DFT results

* CsRbSb2Se4 (C2, No. 5): r2SCAN+rVV10 distance to the next valence band 0.16 eV
* La12SnGe4S28 (P1, No. 1): DFT (r2SCAN) mean Bader basin volume (La) 20.9 Å³, mean Bader basin volume (Sn) 14.6 Å³, mean Bader basin volume (Ge) 12.1 Å³, mean Bader basin volume (S) 28.0 Å³
* Au2InGaSe4 (I-4, No. 82): r2SCAN+rVV10 band centre from the Fermi level (filled shells, Ga 4s) -7.89 eV, electrons per atom (filled shells, Ga 4p) 1.7, electrons per atom (filled shells, Se 4p) 4.5, band centre from the Fermi level (filled shells, Se 4p) -3.75 eV
* CuCrHfS4 (Imma, No. 74): DFT (r2SCAN) electron mass (along b) 0.25 m_e, electron mass (along a) 0.35 m_e, electron mass (along c) 0.74 m_e
* Ti5Ta2Al2 (C2/m, No. 12): DFT (r2SCAN) elastic constant (C46) 2.1 GPa
* Ca3YGa4 (P4/mmm, No. 123): DFT (r2SCAN) field gradient Vzz (Y) 3.14 ×10²¹ V/m², field gradient's asymmetry (Y) 0.00
* V3Cr3Si2 (Pmm2): DFT (r2SCAN) states at the Fermi level per eV per atom of its element (V 3d) 0.50, states at the Fermi level per eV per atom of its element (Cr 3d) 0.51, states at the Fermi level per eV per atom of its element (Si 3p) 0.063
* FeB2 (Pmmn, No. 59): DFT (r2SCAN) elastic constant (C44) 205 GPa, elastic constant (C55) 119 GPa, elastic constant (C66) 176 GPa
* MgAl2Cl8 (C2/c, No. 15): r2SCAN+rVV10 electron density of states mass 0.46 m_e, effective density of conduction states at 300 K 7.9e+18 per cm³, distance to the next conduction band 1.05 eV, hole mass 8.0 m_e, hole density of states mass 13 m_e, effective density of valence states at 300 K 1.1e+21 per cm³
* TaMnGa (Imma, No. 74): DFT (r2SCAN) plasma frequency 1.97 eV, rms Fermi velocity 2.69 ×10⁵ m/s, resistivity times mean free path 36.9 ×10⁻¹⁶ Ω m², lowest plasma frequency 1.58 eV, highest plasma frequency 2.55 eV, resistivity times mean free path along best axis 22.4 ×10⁻¹⁶ Ω m²
* Mg2Ir5AlSi2 (P4/mbm, No. 127): DFT (r2SCAN) field gradient Vzz (Mg) 0.96 ×10²¹ V/m², field gradient's asymmetry (Mg) 0.63, quadrupole coupling size (Mg) 4.62 MHz, highest NQR line (Mg) 1.30 MHz, field gradient Vzz (Al) 0.72 ×10²¹ V/m², field gradient's asymmetry (Al) 0.00
* In4Sn3O12 (P-1, No. 2): DFT (r2SCAN) elastic constant (C44) 81.3 GPa, elastic constant (C55) 82.3 GPa, elastic constant (C66) 89.4 GPa, elastic constant (C14) -10.8 GPa, elastic constant (C15) 2.0 GPa, elastic constant (C16) 14.5 GPa
* CuMnTiS4 (Imma, No. 74): DFT (r2SCAN) electrons per atom (filled shells, S 3p) 4.8, band centre from the Fermi level (filled shells, S 3p) -3.79 eV
* CsBC2F8 (P21/m): r2SCAN shifted to the HSE06 gap refractive index at long wavelengths 1.41, electronic permittivity 1.98, refractive index at 589 nm 1.41, birefringence at long wavelengths 0.022, birefringence at 589 nm 0.023, Abbe number 100
* Cu2NiGeS4 (C2, No. 5): DFT (r2SCAN) electrons per atom (filled shells, Cu 3d) 9.7, band centre from the valence band top (filled shells, Cu 3d) -2.20 eV, electrons per atom (filled shells, Ni 3d) 8.5, band centre from the valence band top (filled shells, Ni 3d) -2.69 eV, electrons per atom (filled shells, Ge 4s) 1.3, band centre from the valence band top (filled shells, Ge 4s) -10.80 eV
* Sr3Zn4Ga4 (Immm, No. 71): DFT (r2SCAN) elastic constant (C11) 68.9 GPa, elastic constant (C12) 23.2 GPa, elastic constant (C13) 40.5 GPa, elastic constant (C22) 109 GPa, elastic constant (C23) 29.9 GPa, elastic constant (C33) 93.1 GPa